Calculated properties

At the PET-OMat-S (machine-learned potential) level, neutral V_Ge (next to 1 Ge, 2 Si and 1 Sn) in Ge4Si5Sn (Cm) (30-atom simulation cell, with respect to the elemental phases) shows a formation energy of 1.78 eV.

At the HSE06 level, a neutral O vacancy (next to 2 Ge and 1 Sn) in SnGe2SiO8 (P2/m) (48-atom cell, from the pure elements) (remark: doubtful: it includes the strain energy of another functional's geometry) shows a formation energy of 4.29 eV.

According to LDA, a neutral Ge interstitial in GeSi7 (P-4m2) (64-atom cell, Ge-rich) (remark: doubtful: it includes the strain energy of another functional's geometry) has a formation energy of 3.44 eV.

According to MACE-MPA-0 (machine-learned potential), neutral Zr_Zn (8-fold site) in Y2Zn3Zr (P-3m1) (36-atom simulation cell, with respect to the elemental phases) (remark: doubtful) has a formation energy of 1.45 eV.

At the r2SCAN+rVV10 level, neutral Ag_As in Ag3AsSe4 (P-43m) (32-atom simulation cell, with respect to the elemental phases) shows a formation energy of 1.09 eV.

According to PET-OMAD-S (machine-learned potential), a neutral Ga-on-In antisite (site 3 of 3) in In3Ga2Al3As8 (Cm) (48-atom cell, from the pure elements) has a formation energy of -0.35 eV.

At the r2SCAN level, neutral Si_Ge in GeSi3TaW (P4mm) (24-atom simulation cell, with respect to the elemental phases) shows a formation energy of -0.58 eV.

At the PET-OMat-S (machine-learned potential) level, neutral V_Ga (4-fold site) in Al4Ca2Ga3In (P-4m2) (40-atom simulation cell, with respect to the elemental phases) shows a formation energy of 0.72 eV.

According to HSE06, neutral P_Ag in AgAuK4P2 (C2/m) (32-atom simulation cell, with respect to the elemental phases) (remark: doubtful: it includes the strain energy of another functional's geometry) has a formation energy of 0.92 eV.

At the optPBE-vdW level, neutral Cu_i in Si3Sn (Cm) (Sn-rich environment, 40 atoms per supercell) (remark: doubtful: it includes the strain energy of another functional's geometry) shows a formation energy of 1.39 eV.

According to HSE06, neutral Zr_Sb in AlSb4SnZr10 (C2) (32-atom simulation cell, with respect to the elemental phases) (remark: doubtful: it includes the strain energy of another functional's geometry) has a formation energy of 3.18 eV.

At the PBEsol level, neutral V_Al (10-fold site) in AlSr (Cmcm) (Al-rich environment, 32 atoms per supercell) shows a formation energy of 1.07 eV.

According to vdW-DF3-opt1, neutral Zn_Sn in Mg3SnZn2 (P4/mmm) (54-atom simulation cell, with respect to the elemental phases) (remark: doubtful: it includes the strain energy of another functional's geometry) has a formation energy of 0.48 eV.

At the PBEsol level, neutral V_Pd (12-fold site) in Pd5SnY (P4/mmm) (28-atom simulation cell, with respect to the elemental phases) shows a formation energy of 1.83 eV.

According to MS-B86bl, a neutral O vacancy (site 4 of 7) in Cd3Zn4O7 (Cm) (28-atom cell, from the pure elements) (remark: doubtful: it includes the strain energy of another functional's geometry) has a formation energy of 2.41 eV.

At the MACE-MPA-0 (machine-learned potential) level, neutral Zn_Ta in PdTaZn2 (P4/mmm) (32-atom simulation cell, with respect to the elemental phases) shows a formation energy of 0.24 eV.

At the r2SCAN level, neutral V_P in tetragonal germanium monophosphide (I4mm) (Ge-rich environment, 32 atoms per supercell) (remark: doubtful) shows a formation energy of 1.42 eV.

At the HSE06 level, neutral V_La in Ge3La2Rh4Si (P-4m2) (30-atom simulation cell, with respect to the elemental phases) (remark: doubtful: it includes the strain energy of another functional's geometry) shows a formation energy of 4.83 eV.

At the AM05 level, a neutral Ga-on-Sb antisite in GaB4P4Sb (I-4) (40-atom cell, from the pure elements) (remark: doubtful: it includes the strain energy of another functional's geometry) shows a formation energy of 1.59 eV.

At the HSE06+D3(BJ) level, a neutral Sn-on-Ta antisite in TaSnSSe3 (P3m1) (24-atom cell, from the pure elements) (remark: doubtful: it includes the strain energy of another functional's geometry) shows a formation energy of 1.02 eV.

At the r2SCAN+D3(BJ)-ATM level, neutral V_Ca in Al3Ca2Ga4Zn (P-4m2) (30-atom simulation cell, with respect to the elemental phases) (remark: doubtful: it includes the strain energy of another functional's geometry) shows a formation energy of 2.81 eV.

According to r2SCAN, a neutral Nb vacancy in Nb2RuSi2 (C2/m) (30-atom cell, from the pure elements) has a formation energy of 3.08 eV.

At the HSE06 level, a neutral O interstitial in La3CrAlS7 (P63) (24-atom cell, from the pure elements) (remark: doubtful: it includes the strain energy of another functional's geometry) shows a formation energy of -0.97 eV.

At the HSE06 level, neutral V_In (next to 3 Ag, 3 Au and 6 In) in Ag7Au3In2 (P3m1) (48-atom simulation cell, with respect to the elemental phases) (remark: doubtful: it includes the strain energy of another functional's geometry) shows a formation energy of -0.32 eV.

According to SevenNet-l3i5 (machine-learned potential), neutral V_K in CuH2K (I-42d) (32-atom simulation cell, with respect to the elemental phases) has a formation energy of -0.40 eV.

At the PBEsol level, neutral V_Ca (site 1 of 3) in Au4Ca3Sr (P4/mmm) (32-atom simulation cell, with respect to the elemental phases) shows a formation energy of 2.17 eV.

According to r2SCAN, neutral V_Nb in Co4NbNi (F-43m) (24-atom simulation cell, with respect to the elemental phases) has a formation energy of 3.38 eV.

At the PBEsol level, neutral Cu_i in AlAs6Ga6P (R3m) (42-atom simulation cell, with respect to the elemental phases) shows a formation energy of 1.75 eV.

According to r2SCAN, neutral V_In (site 3 of 4) in AlIn4PSb4 (Cm) (30-atom simulation cell, with respect to the elemental phases) (remark: doubtful) has a formation energy of 2.64 eV.

At the r2SCAN level, neutral V_O (site 3 of 5) in GeLu2O7Si (Cm) (33-atom simulation cell, with respect to the elemental phases) shows a formation energy of 4.55 eV.

At the PET-OMat-S (machine-learned potential) level, neutral V_Al (14-fold site) in Al3NiRh2 (P4/mmm) (24-atom simulation cell, with respect to the elemental phases) shows a formation energy of 2.24 eV.

At the HSE06 level, neutral As_Al (site 8 of 8) in Al8As5PSb2 (Cm) (48-atom simulation cell, with respect to the elemental phases) shows a formation energy of 1.89 eV.